We ran r²SCAN on a calcium atom occupying a tin lattice site (CaSn) in cassiterite (stannic oxide) (defect charge of -2) (remark: such values missed their lab check) and found that its O 1s BE(defective) − BE(pristine), initial state only, 4-atom mean for the lower-valued of 2 kinds of site at 2.2 Å from the defect centre is -1.79 eV, its initial-state ΔE_B(O 1s) w.r.t. perfect crystal (avg. of 2 atoms at r = 2.2 Å from defect center, higher-valued of 2 site types at this r) is -1.62 eV and its ΔE_B(O 1s) relative to the perfect crystal (initial state, mean of 4 atoms 3.6 Å from the defect centre) is -0.62 eV.